First-principles data

HSE06 gives ScY<sub>2</sub>LaO<sub>6</sub> in Cm, no. 8 a formation energy per atom of -3.6 eV per atom. r²SCAN+SOC predicts that Ag<sub>Nb</sub> in niobium monosulfide in P3m1, no. 156 (on 1 of 18 sublattice sites) has a near-Fermi-level density of states (DOS, window half-width ≈ 0.4 eV) of 0.545 states/eV per atom. r2SCAN predicts that the (100) surface of Ag2HgGeTe4 in I-42m (12.7 Å film) has an EA of 4.8 eV. r2SCAN predicts that the (11-20) surface of TlGeSbBr6 in P312 (7.1 Å film) (remark: doubtful: the cells may differ in a second way, such as a distortion that only some of them made, so their differences needn't come from the stated change) has a computed E<sub>g</sub> of 2.8 eV. r2SCAN gives neutral V<sub>Ni</sub> in NiPt<sub>3</sub> in P-6m2, no. 187 (supercell of 36 atoms) (remark: doubtful: the run may have ended in a false, metastable or unconverged electronic or spin state) a near-Fermi-level density of states (DOS, window half-width ≈ 0.4 eV) of 1.109 states/eV per atom, a spin polarization P close to the Fermi level of -36.51 %, a total spin moment per cell of 15.89 μB and a largest single-site spin moment (m<sub>max</sub>) of 1.136 μB. LDA predicts that a (110)-oriented surface of Y<sub>2</sub>SbTe in P4/mmm, no. 123 (15.3 Å thick film) (remark: doubtful) has a near-Fermi-level density of states (DOS, window half-width ≈ 0.2 eV) of 0.433 states/eV per atom. HSE06 gives Ga<sub>2</sub>PtIrBa in P4/nmm, no. 129 (remark: doubtful: it includes the strain energy of another functional's geometry) a formation energy per atom of -0.7 eV per atom. r2SCAN predicts that Pb<sub>Bi</sub> in BiNi<sub>2</sub>ZrSc<sub>4</sub> in Fmmm, no. 69 (on 1 of 4 sublattice sites) has a ΔE<sub>sub</sub> of 0.4 eV.